DFT results

Calculations on the H–Y complex (H_i–Y_Sn) in alpha-SnO [P4/nmm] (charge 0, atom: O with 3 Sn at 2.20 to 2.25 Å and 1 Y at 2.22 Å, 2.2 Å from the defect) with PBEsol ΔSCF on r2SCAN geometries (remark: such values missed their lab check) yield an O 1s XPS chemical shift relative to the defect-free host of 0.04 eV.
With DFT-r2SCAN, we obtain for O migration by the interstitial mechanism in RuTi [Pm-3m] (at the highest saddle for diffusion in three dimensions, O next to 2 Ti and 3 Ru) a d_min(O-Ti) of 1.84 angstrom, a d_min(O-Ru) of 2.02 angstrom, a distance from O to the nearest ideal Ti lattice site of 1.58 angstrom and a jump length λ of the oxygen atom of 2.17 angstrom.
Calculations on the decomposition of surface-bound C2H4 to surface-bound CH2CH and hydrogen adatom on Rh(100) with harmonic transition-state theory on rev-vdW-DF2 (remark: this method missed its lab check on barriers) yield a log10(k1/s⁻¹), forward step, T = 200 °C of 9.9, a log10(k1/s⁻¹), forward step, T = 300 °C of 10.4, a log10(k1/s⁻¹), forward step, T = 400 °C of 10.7, a log10 of the site-normalized backward rate constant in s⁻¹ at unit coverages, 300 °C of 7.6 and a log10 of the reactive sticking coefficient at 300 °C of 0.0.
Calculations on interstitial Li in Ta4N3 [I4/mmm] (vacancy-ordered rock-salt structure) with DFT-r2SCAN yield a net Bader charge of lithium of 0.71 e, a local magnetic moment on Li of 0 Bohr magnetons, a trace of the relaxation volume tensor of 6.9 Å³ and a d_min(Li-Ta) of 2.22 angstrom.
Calculations on Na_i at the C core of the Lomer edge dislocation in SiC [F-43m] (Burgers vector 1/2⟨110⟩, line along ⟨110⟩, glide plane (001), core structure: 5/7 ring, one defect per 12.3 Å of line) with HSE06 on r2SCAN geometries (remark: the same calculation in r2SCAN missed its lab check in Si; the crystal between the cell's cores is strongly sheared) yield an Eb to the dislocation (q = +1, Eb > 0 attractive) of 4.83 eV.
With harmonic transition-state theory on RPBE//rev-vdW-DF2, we obtain for the formation of SiCl* and I* from adsorbed SiClI on (010)-oriented ScSi with Sc/Si surface termination (Miller indices for c < a < b) (remark: a bond is so stretched that an adsorbate may be little more than its pieces) a log10 of the site-normalized backward rate constant in s⁻¹ at unit coverages, 300 °C of -1.2.
With DFT-PBEsol, we obtain for the band of the torsion of OH bonded to Si (mixed with the bend of MoH bonded to two N and O; the highest in wavenumber of 3 such; one mode per cell) at the reacting site after the step O-Mo(NMe2)3* → O-MoH(NMe2)2* + MeN=CH2 (earlier: Mo(NMe2)4 binds at O-H and loses NMe2 as HNMe2) on hydroxylated α-cristobalite SiO2(101) (single silanols, 4.9 OH/nm²) (A_cell = 1.6 nm²) (remark: not checked against measurements; the product may have lower forms; rough, from few k-points) a per-cell infrared absorption intensity summed over x and y in the surface plane of 200 km/mol.
With RPBE on r2SCAN geometries, we obtain for dissolved Be in TaN [P-6m2] (rich limits set by the pure elements or spontaneous vacancies, ignoring other compounds) (remark: the same calculation in r2SCAN missed its lab check; this route is in doubt) an equilibrium activation energy Q for diffusion via Ta vacancies in the Ta-rich limit, measured from its lowest-energy site of 4.43 eV and a N-rich equilibrium activation enthalpy of diffusion via V_Ta, with its most stable site as the zero of energy of 2.53 eV.
With RPBE, we obtain for Au on Co's site at the basal ⟨a⟩ edge dislocation in Co [P63/mmc] (Burgers vector 1/3⟨11-20⟩, line along ⟨1-100⟩, glide plane (0001), one defect per 8.7 Å of line) a nearest-neighbor distance of Au at the dislocation core of 2.56 angstrom, a Löwdin atomic charge of Au at the dislocation core of 0.28 e, a Hirshfeld-projected atomic moment of gold at the dislocation core of 0.07 Bohr magnetons, a distance of the lowest-energy site from the dislocation core centre of 3.1 angstrom and an excess Voronoi volume of the lowest-energy site, evaluated in the undecorated dislocation core of 6.3 %.
Calculations on an O atom (bonded to 2 In and 2 Zn at 2.02 to 2.26 Å) in amorphous In-Ga-Zn oxide (In:Ga:Zn = 10:1:1) (defect-free, quenched sample 6) with LAK on r2SCAN geometries (remark: such values missed their lab check; a learned potential made the glass; the sign means little, as η is near 1) yield a C_Q(¹⁷O) of -1.91 MHz.
With DFT-PBEsol, we obtain for defect-free fcc Cu (minimal cell that admits no slip, under tension along the (221) plane normal at 0 K, no transverse strain or shear, positive stress means tension) a normal stress at 0% elongation of 0.1 GPa, a normal stress at 3% elongation of 7.0 GPa, a normal stress at 6% elongation of 12.4 GPa, a normal stress at 9% elongation of 16.7 GPa, a normal stress at 12% elongation of 19.9 GPa and a normal stress at 15% elongation of 21.9 GPa.
With PBEsol ΔSCF on r2SCAN+rVV10 geometries, we obtain for a surface Ni atom (bonded to 5 Si, and to I and Ti of the adsorbate; level with the adsorbate-free surface's top heavy atom) beside intact adsorbed TiI4 on clean NiSi(010) surface (indexed in Pnma with b as the shortest axis) (at a coverage of 0.89/nm²) (remark: its lab check passed, but had no case like this; the thin slab distorts; the surface is metastable, as it has a lower form; partly dissociated, with a bond stretched by over 18%; its calibration, in a metal, may not carry over; at best metastable, as a reacted form is lower) a Ni 2p3/2 core-level binding energy (CLBE, Fermi-level reference, aligned to one measured peak) of 852.72 eV.
With TASK, we obtain for the Si vacancy near the interface of an Al2O3 layer on 4H-SiC(0001) (in 4H-SiC, 5.9 Å from interface 1 on the Si face (0001) facing Al2O3, bonded to 4 C) (remark: one site in one model; the same calculation in HSE06 missed its lab check) a defect level (-1/-2) above EV of 4H-SiC of 2.00 eV, a defect level (-2/-3) above EV of 4H-SiC of 2.34 eV and a defect level (-3/-4) above EV of 4H-SiC of 2.84 eV.
With DFT-r2SCAN, we obtain for a (3 1 1)-oriented RuAl surface [Pm-3m] (16.2 Å thick slab with Ru- and Al-terminated faces, cleaved between planes 0.45 Å apart, relaxed in a (1×1) surface cell) (remark: r2SCAN probably overstates the clean faces' magnetism) a work function φ (on the side cut with Ru outermost) of 4.44 eV and a work function φ (on the side cut with Al outermost) of 4.26 eV.
Calculations on aniline adsorbed on GaN(10-10), with one OH on each top Ga and one H on each top N (adsorbed as the whole molecule, 1.01 per square nanometre) with r2SCAN+rVV10 yield a surface deformation energy of 0.19 eV, an adsorbate deformation energy of 0.03 eV, an adsorbate-surface interaction energy E_int at the adsorbed geometry of -0.98 eV and a nonlocal dispersion contribution to the adsorption energy of -0.31 eV.
Calculations on Ni substituting for P in free-standing puckered monolayer black phosphorus with dielectric-dependent range-separated hybrid r2SCAN (remark: such values missed their lab check) yield a (0/−) CTL above the VBM of 1.31 eV, a (0/−) CTL below the CBM of 0.84 eV and a Fermi-level position of the 0/-1 charge-state transition, with the vacuum level as zero of -4.45 eV.
Calculations on a layer of atomic F on the W(110) surface (10.5 F atoms/nm²) with r2SCAN+rVV10 on rescaled rev-vdW-DF2 geometries (remark: the same calculation in rev-vdW-DF2 missed its lab check on pure metals) yield a mean E_ads per F from HF(g) with release of ½ H2(g), negative for exothermic adsorption of -1.41 eV.
Calculations on the reaction O-ZrCl3* + H2O → O-ZrCl2(OH)* + HCl (co-reactant's ligand exchange; following O-H* + ZrCl4 → O-ZrCl3* + HCl; the grafted Zr is bonded to one O and two OH of the surface) on hydroxylated hexagonal La2O3(0001) (10.0 OH nm⁻²) (lateral cell area of 1.20 nm²) with transition-state theory on HSE06-D3(BJ)//r2SCAN+rVV10 (remark: r2SCAN+rVV10 missed its lab check on barriers; the barrier may be largely the molecule's release from another site; the products lie above the transition state) yield a log10(k/s⁻¹) from the adsorbed state at 400 °C of 6.2.
Calculations on Rh diffusing by the vacancy mechanism in MoP [P-6m2] (at a P lattice site with a paired P vacancy, rich limits bounded by the pure elements or by spontaneously forming vacancies, no competing compounds included) with DFT-r2SCAN (remark: this method missed its lab check; an upper bound; diffusion in real samples may be far faster) yield an Ea for diffusion, equilibrium cv, Mo-rich of 3.35 eV and an Ea for diffusion, equilibrium cv, P-rich of 4.76 eV.
Calculations on the reaction HF(g) → HF(surface, split or whole) on anatase TiO2(001) fluorinated with 4.7 terminal F nm⁻², plus 6.2 HF nm⁻² adsorbed (A = 1.28 nm² per surface cell) with RPBE//r2SCAN+rVV10 (remark: not checked against measurements; a rebuilt layer, which a real surface needn't reach) yield an average reaction energy from zero to this coverage of -0.57 eV and a mean ΔE_rxn from 4.7 nm⁻² up to this coverage of -0.47 eV.
Calculations on the Sn–Pt complex (Sn_Si–Pt_Si) in Si (charge +1, spin 1/2, about Cs symmetry, nucleus: Si with 1 Pt at 2.34 Å and 3 Si at 2.34 to 2.39 Å, 4.04 Å from the atom with the most spin, mean of 2 alike) with PBEsol on HSE06 geometries yield an atomic spin population (Voronoi partitioning) of 0.059 electrons.
Calculations on the reaction in which H2PO4⁻ cleaves the Ti–N bond of Ti(OH)3-NHTi(OH)3, a model fragment of an oxidised titanium nitride surface, in an aqueous medium (explicit solvation by 3 further H2O, 1 mol dm⁻³ etchant, mechanism in which the metal first coordinates the new ligand) with ωB97M-V/C-PCM//B3LYP-D4 (remark: this method missed its lab check; includes the metal's uptake of water; the metal may hold too few waters; forms with a further bridge, which can be much lower, were left out) yield a ΔGRC relative to isolated reactants (T = 25 °C) of -46.3 kJ mol⁻¹, a relative Gibbs energy of TS1 (Ti-O formation, 25 °C, separated reactants taken as zero) of -32.4 kJ mol⁻¹, a Gibbs free energy of the first intermediate (bond intact, new non-water ligand on the metal) relative to the separated reactants at 25 °C of -90.6 kJ mol⁻¹, a G(TS2) − ΣG(isolated reactants) for the Ti–O bond-forming step at 25 °C of -50.7 kJ mol⁻¹, a Gibbs free energy of the second intermediate (bond intact, new non-water ligand on the metal) relative to the separated reactants at 25 °C of -87.6 kJ mol⁻¹ and a relative Gibbs energy of TS3 (Ti-N scission, 25 °C, separated reactants = 0) of -59.1 kJ mol⁻¹.
Calculations on the Sb vacancy (V_Sb) in GaSb (charge -1, atom: Ga with 4 Sb at 2.64 to 2.67 Å, 5.2 Å from the defect) with PBEsol ΔSCF on r2SCAN geometries (remark: such values missed their lab check, which had only other elements; metastable, as the same atoms form a lower defect; one k-point can split like atoms by about 0.3 eV) yield a Ga 2p XPS chemical shift relative to the defect-free host of -0.28 eV.
Calculations on an In atom (in C2H6In; bonded to 2 C, and to 2 O of the surface) of the adsorbed product of the step O-H* + InMe3 → O-InMe2* + CH4 on hydroxylated rutile SnO2(110) slab, 4.7 terminal OH and 4.7 μ-OH per nm² (at a coverage of 0.78/nm²) with HSE06 ΔSCF on r2SCAN+rVV10 geometries (remark: its lab check passed, but had no case like this; its calibration, in a metal, may not carry over; the product may have lower forms) yield an In 3d5/2 core ionization energy (relative to the vacuum level of the surface with no adsorbate, calibrated using one experimental peak) of 449.91 eV.
With ωB97M-V/C-PCM//B3LYP-D4, we obtain for the oxidation of the Ge-Si bond of GeH(SiH3)2-SiH3, a molecular model of SiGe, by CH₃C(O)OOH with HF in aqueous solution (3 more explicit waters, c(etchant) = 1 mol/L, etchant preassembled, oxidation in one step) (remark: this method missed its lab check; ωB97M-V's barriers for Ge and SiGe are far above those from measured etch rates) a Gibbs free energy barrier at 25 °C (largest rise from the reactants or any preceding minimum) of 128.5 kJ mol⁻¹ and a log10 of the Eyring rate constant per bond (s⁻¹) at 25 °C and 1 M preassociated etchant of -9.7.
With DFT (LDA), we obtain for C-alloyed BaZrO3 perovskite with 1 C on the Zr sublattice per 8 formula units (stress-free, space group Cm, pseudocubic axes a ≤ b ≤ c, single domain at 0 K and fixed strain) (remark: not checked against measurements; the cell is polar, so this may be a frozen ferroelectric's response) a ΔD/(ε0 ΔE) along c between E = ±1 MV/cm of 38.3, an induced polarization P_ind at E = 1 MV/cm (along c, stiffer polarity) of 3.23 μC/cm², a charged energy density at 1 MV/cm along c, in the less polarisable sense of 1.62 J/cm³, an induced polarization at 1 MV/cm in the softer direction along the c axis of 3.37 μC/cm² and an energy stored per unit volume at 1 MV/cm with the field along c in the more easily polarised sense of 1.71 J/cm³.
Calculations on the reaction Al(C2H5)2(dmap)* → Al(C2H5)(dmap)* + C2H5* on Al-terminated NiAl(100) (dmap: 1-dimethylamino-2-propoxide) with harmonic transition-state theory on optB88-vdW//rev-vdW-DF2 (remark: the same calculation in rev-vdW-DF2 missed its lab check on barriers; no saddle was found on the path) yield a log10(k1/s⁻¹), forward step, T = 200 °C of 13.0, a log10(k1/s⁻¹), forward step, T = 300 °C of 13.0, a log10(k1/s⁻¹), forward step, T = 400 °C of 13.1, a log10 of the site-normalized backward rate constant in s⁻¹ at unit coverages, 300 °C of 5.8 and a log10 of the reactive sticking coefficient at 300 °C of 0.0.
With DFT-HSE06, we obtain for N on O's site next to interstitial F in monoclinic ZrO2 [P21/c] (charge -1, spin 1/2, on the O site with 3 Zr at a mean 2.09 Å, about C1 symmetry, nucleus: F with 1 N at 2.16 Å, 3 Zr at 2.23 to 2.54 Å and 3 O at 2.36 to 2.47 Å, part of the defect, 2.16 Å from the atom with the most spin) (remark: this charge is never the stable one; in a test radical the isotropic part was over 25% off the all-electron value) a ¹⁹F hyperfine A-tensor eigenvalue with the smallest absolute value of 379 MHz, an intermediate-magnitude principal value of the ¹⁹F hyperfine tensor of 383 MHz, a ¹⁹F principal hyperfine coupling constant (largest in magnitude) of 814 MHz and a core spin-polarization component of the ¹⁹F isotropic HFCC of -94.3 MHz.
With r2SCAN on r2SCAN+rVV10 geometries, we obtain for a Cl atom (in AlCl2; bonded to Al) of the adsorbed product of the step O-H* + AlCl3 → O-AlCl2* + HCl on Ta2O5 (amorphous, 4.7 surface OH per nm²) (at a coverage of 0.79/nm²) (remark: one small patch, and a learned potential made the glass; the surface is metastable, as it has a lower form; the product may have lower forms) an atoms-in-molecules (AIM) charge on Cl in the ground state of -0.82 e, a Cl Bader charge (core-hole state, incl. hole charge) of 0.03 e and an adsorbate Bader electron gain in the core-hole state (overstates charge transfer) of 0.12.
With r2SCAN+rVV10, we obtain for zinc-blende-type AlN alloyed with Ga and La at cation fractions of 8.33% and 8.33%, respectively (cell and ions relaxed to zero stress, single Al40Ga4La4N48 SQS cell) an effective coordination number of aluminum of 4.0, an average bond length of Al of 1.904 angstrom, an effective coordination number of lanthanum of 4.0, an average bond length of La of 2.302 angstrom, an effective coordination number of gallium of 4.0 and an average bond length of Ga of 1.965 angstrom.
With DFT-HSE06, we obtain for a Hg-for-Al substitution (Hg_Al) in α-Al2O3 [R-3c] (charge +1, spin 1, about C3 symmetry, nucleus: O with 3 Al at 1.87 to 2.03 Å and 1 Hg at 2.17 Å, 2.17 Å from the atom with the most spin, mean of 3 alike) an isotropic ¹⁷O hyperfine constant A_iso of -22.5 MHz, an anisotropic ¹⁷O hyperfine coupling constant b (A∥ = a + 2b) of -22.8 MHz, a ¹⁷O CQ of -4.87 MHz, an EFG asymmetry parameter η of 0.63, an atomic spin population (Voronoi partitioning) of 0.258 electrons and an integrated s spin density inside the atomic PAW sphere of 0.007 electrons.
Calculations on an Al vacancy near the interface of Si3N4 on polar Al0.25Ga0.75N surfaces (3.2 Å into the Al0.25Ga0.75N from interface 1, the metal face, (0001), of Al0.25Ga0.75N against Si3N4, site bonded to 4 N) with HISS (remark: one site in one model; a nearby site is lower; a lower state of another sort isn't counted; the defect moves or rebonds away from this site; the same calculation in HSE06 missed its lab check) yield a defect transition level (-2/-3) above EV of Al0.25Ga0.75N of 2.78 eV.